DFT results

| crystal | system | method | remark | lowest segregation energy, referenced to a substitutional site in bulk WSi2 (negative values favour segregation) [eV] |
|---|---|---|---|---|
| W substituted for Si at the (211) twin boundary of C11b-type WSi2 | a single antisite in a boundary cell of area 0.85 nm² | r2SCAN | not checked against measurements | -3.40 |